With r2SCAN+D4, we obtain for trigonal ordered In0.25Ga0.75Se (space group #156) a V/N of 25.9 Å^3/atom.
Calculations on tetragonal ordered Hf0.5Ti0.5O2 (space group #119) with GW (G0W0@PBE) yield a theoretical E_g of 3.87 eV. In experiments on Hf0.5Ti0.5O2 (orthorhombic, Pbcn), the optical gap is 3.42 eV (film, as deposited, indirect allowed transition, XPS Hf:Ti 0.48:0.52, optical absorption).
Calculations on rhombohedral ordered PbS0.5Se0.5 (space group #166) (biaxial ε_∥ = +1.5%, (0001) plane) with PBEsol yield a V/N of 27.4 Å^3/atom.
Calculations on Li2PdIn (space group F-43m) (+0.75% uniaxial strain along [111]) with PBEsol yield a near-Fermi-level density of states (DOS, window half-width ≈ 0.2 eV) of 0.369 states/eV per atom, a Fermi-surface average of v_F of 8.868 10⁵ m/s, an energy relative to the unstrained structure of 0.207 meV atom⁻¹ and an axial stress under uniaxial loading (tensile positive) of 0.742 GPa.